| crystal | space group | case | functional | remark | result | observed |
|---|---|---|---|---|---|---|
| orthorhombic ordered Sn0.25Ge0.75S | Pmmm | - | SevenNet-l3i5 (machine-learned potential) | - | volume per atom 21.5 Å³ per atom | - |
| urea phase IV (CH4N2O) | - | at 2 GPa | rVV10 | without LO-TO splitting | highest Γ-point phonon frequency 3480 1/cm | - |
| orthorhombic Fe3GeN | Cmcm | - | PET-OMat-S (machine-learned potential) | - | formation energy per atom -0.11 eV/atom | - |
| orthorhombic Cd2Ni3Pt3 | Pmmm | - | HSE06 | - | volume per atom 15.1 Å³ per atom | - |
| hexagonal B6MgV2 | P6/mmm | - | TPSS | - | formation energy per atom -0.54 eV/atom | - |
| Sr2FeIr4Ge3 | P-4m2 | +1.5% uniaxial strain along [110], other dimensions held | PBEsol | - | mean nearest-neighbor separation 2.637 Å; smallest first-neighbour distance of iron 2.489 Å; distance from iron to the furthest atom in its first coordination sphere 2.489 Å | - |
| β-O2Pb | P42/mnm | -0.5% biaxial strain in the (110) plane | r2SCAN | - | strain energy per atom 1.028 meV/atom; mean in-plane stress σ∥ (positive = tensile) -1.959 GPa | - |
| CaPbTe2 | P4/mmm | - | vdW-DF-cx | - | formation energy per atom -1.09 eV/atom | - |
| scheelite-type YVO4 | I41/a | +2.4% biaxial strain in the (100) plane | PET-OMat-S (machine-learned potential) | - | strain energy per atom 8.283 meV/atom; mean in-plane stress σ∥ (positive = tensile) 4.349 GPa | - |
| GeS2 | P42/nmc | at 3 GPa | r²SCAN50 | - | calculated band-gap energy 5.16 eV | GeS2 (amorphous) at ambient pressure: optical gap = 3.07 eV |
| HfZr7C4As | R3m | - | MACE-MPA-0 (machine-learned potential) | - | volume per atom 17.9 Å³ per atom | - |
| orthorhombic PtSiZr | Pnma | +2% uniaxial strain along [001], other dimensions held | HSE06 | - | calculated band-gap energy 0.00 eV | - |
| tetragonal LiNa2S4Sb | I-4 | - | LDA | - | harmonic average of the effective mass of holes over crystal directions 1.450 m₀ | - |
| Ti3SiC | Pm-3m | - | HSE06 | - | calculated band-gap energy 0.00 eV | - |
| monoclinic ordered Ta0.3Nb0.7 | C2/m | +1% biaxial strain in the (010) plane | r2SCAN | - | calculated band-gap energy 0.00 eV | - |
| Zn2CdO3 | Cmc21 | - | evGW0@r²SCAN | - | calculated band-gap energy 1.48 eV | - |